Computed values

Within ωB97M(2) with measured sublimation enthalpies, the reaction MoCp(CO)2(NO)(g) → Mo(s) + 1/2 C2H4(g) + C2H2(g) + HCN(g) + 3 CO(g) (remark: the same calculation in ωB97M-V missed its lab check) is found to have an enthalpy change of the reaction at 298 K of 3.27 eV. Within CCSD(T) with measured sublimation enthalpies, the reaction IrCp(CO)2(g) + 5/2 N2H4(g) → Ir(s) + 5 HCN(g) + 2 CO(g) + 5 H2(g) is found to have an enthalpy change of the reaction at 298 K of 3.83 eV. the reaction 1/2 [RhCl(PF3)2]2(g) + 1/4 [AlH(CH3)2]2(g) → Rh(s) + 1/2 Al(CH3)Cl2(g) + 2 PF3(g) + 1/2 CH4(g) was studied in ωB97M(2) with measured sublimation enthalpies (remark: the same calculation in ωB97M-V missed its lab check), where its enthalpy change of the reaction at 298 K equals -0.18 eV. the reaction NbI5(g) + 13/2 SiH2I2(g) → NbSi2(s) + 9/2 SiI4(g) + 13/2 H2(g) was studied in ωB97M-V with measured sublimation enthalpies and rev-vdW-DF2's formation energy of the solid (remark: this method missed its lab check), where its enthalpy change of the reaction at 298 K equals -3.28 eV. Within ωB97M(2) with measured sublimation enthalpies, the reaction Ru(EtCp)2(g) + 14 O2(g) → Ru(s) + 14 CO2(g) + 9 H2(g) (remark: the same calculation in ωB97M-V missed its lab check) is found to have an enthalpy change of the reaction at 298 K of -56.67 eV. MoSi2(s) formation via MoF5(g) + 13/2 SiH2I2(g) → MoSi2(s) + 5/4 SiF4(g) + 13/4 SiI4(g) + 13/2 H2(g) was studied in ωB97M(2) with measured sublimation enthalpies and rev-vdW-DF2's formation energy of the solid (remark: the same calculation in ωB97M-V missed its lab check), where its enthalpy change of the reaction at 298 K equals -8.83 eV. the reaction TiBr4(g) + 4 SiH3N(CH3)2(g) → TiSi2(s) + 4 CH3NCH2(g) + 2 SiBr2(g) + 8 H2(g) was studied in CCSD(T) with measured sublimation enthalpies and rev-vdW-DF2's formation energy of the solid, where its enthalpy change of the reaction at 298 K equals 7.55 eV. Within ωB97M-V with measured sublimation enthalpies and rev-vdW-DF2's formation energy of the solid, the reaction TiBr4(g) + 13/3 Al(CH3)3(g) + 13/2 H2(g) → Al3Ti(s) + 4/3 AlBr3(g) + 13 CH4(g) (remark: this method missed its lab check) is found to have an enthalpy change of the reaction at 298 K of -9.30 eV. Within ωB97M-V with measured sublimation enthalpies and rev-vdW-DF2's formation energy of the solid, the reaction Ni(tmeda)Cl2(g) + 3 SiH2Cl2(g) → NiSi2(s) + tmeda(g) + SiCl2(g) + 6 HCl(g) (tmeda: tetramethylethylenediamine) (remark: this method missed its lab check) is found to have an enthalpy change of the reaction at 298 K of 4.47 eV. Within CCSD(T) with measured sublimation enthalpies, the reaction Ni(Me-amd)2(g) + 2 Al(C2H5)3(g) → Ni(s) + 2 Al(Me-amd)(C2H5)2(g) + C2H4(g) + C2H6(g) (Me-amd: N,N'-dimethylacetamidinate) is found to have an enthalpy change of the reaction at 298 K of -3.74 eV.